Calculated properties

Ca1 Na2 P4 Ru4 (#139); r²SCAN; magnetic moment per atom: 0.0 μB/atom
S4 Sb3 Ta2 (#2); r2SCAN+D4; atomic volume: 24 Å³/atom
Hf1 N12 W7 (#162), (10-12) surface; r²SCAN; work function φ: 4.8 eV
K8Sc9Zr18O18N18 (P3m1), (0001) surface; the study of adsorption in HSE06+D4 (starting from r2SCAN's structures); energy of adsorption of CO from the D4-corrected HSE06 hybrid functional: -0.34 eV
antiperovskite Ca3AuN; PBEsol; magnetic moment per atom: 0.0 μB/atom
GaVO4 (P3121); r2SCAN+U; bulk modulus K: 16 GPa
Se1 Si1 Zn1 (#31); r²SCAN; bulk modulus K: 71 GPa
Li2H4TeO6 (C2/m), metal: Li; r2SCAN+rVV10; onset voltage of reduction relative to lithium: 2.98 V; Li capacity of the first reduction step: 111 mAh/g; anodic limit vs. Li: 3.91 V; gravimetric capacity from lithium released in the initial oxidation step: 89 mAh/g
Bi2 Pt3 Te4 (#164); r2SCAN+D4; E_exfol: 40.2 meV/Å²; exfoliation energy excluding the vdW contribution: 20.4 meV/Å²
Al1 F15 O1 Zn7 (#25); r2SCAN+rVV10; density ρ: 4.89 g/cm3; E_compound − E_competing phases: 36 meV per atom; crystal binding energy relative to isolated atoms: 4.04 eV/atom
Cu3 La3 Sb4 (#220); r²SCAN; magnetic moment per atom: 0.0 μB/atom
Fe1 Hf1 Si1 (#189); r²SCAN; maximum magnetic moment on an individual atom: 2.07 μ_B; μ_0M_s: 0.00 T; magnitude of the spin polarisation P at the Fermi energy: 0.00 %; E(lowest non-FM order) − E(FM): -128 meV per magnetic atom
Hf1 I18 Mg3 Sn4 (#5), (20-1) surface; r²SCAN; specific surface energy: 0.1 J m⁻²
As1 B3 P2 (#36); r²SCAN; atomic volume: 12 Å³/atom
N3 Nb4 Pt2 (#166); r²SCAN; ΔE_f: -1.0 eV/atom
Mg5Cd3Hf3SnO16 (P1); r2SCAN+rVV10; magnetic moment per atom: 0.0 μB/atom